First-principles data

At the r2SCAN+rVV10 level, a single Mo adatom at a close-packed step, with Ge in every second site of its edge, of Mo(110) (remark: this method missed its lab check on barriers; the adatom is metastable, as it's lower once it enters or rearranges the surface; a lower route may have been missed; the slab's magnetism may be an artefact; the added element's arrangement is assumed) shows an activation energy for step descent via the exchange mechanism, starting at the upper edge of 0.511 eV.
At the r2SCAN+rVV10 level, Ir/Ir(111), single adatom at a B-type step with alternating Ir and Zn edge atoms (remark: this method missed its lab check on barriers; the adatom is metastable, as it's lower once it enters or rearranges the surface; the program warned about an electronic state; the added element's arrangement is assumed) shows an activation energy for step descent via the exchange mechanism, starting at the upper edge of 0.273 eV and an Ehrlich–Schwöbel barrier via atomic exchange (saddle-point energy at the step minus that on the terrace) of -0.334 eV.